First-principles data

compound  system  method  remark  result
surface step SiH₄* + F* → SiH₃* + HF* on an Ir(211) slab carrying 12.8 preadsorbed F atoms per nm²  1.09 nm² cell  rev-vdW-DF2  not checked against measurements; the layer rearranges into a higher form than its reference, and a lower one may exist; a pose with a barely broken bond is lower; an adsorbed state may be short-lived; it may split as it lands; the products may have a lower form, or attract  reaction energy (each species adsorbed separately) -1.09 eV
pristine Rh(111)  Ga atom (in ClGa; bonded to Cl, and to 3 Rh of the surface) of reacted GaCl3 (split into ClGa (on Rh) and 2 × Cl (on Rh)), coverage 1.01 per nm²  r²SCAN ΔSCF on r²SCAN+rVV10 geometries  its lab check passed, but had no case like this; its calibration, in a metal, may not carry over; other products may be lower  core-level Ga 2p3/2 binding energy (from the Fermi level, calibrated to one measured line) 1116.41 eV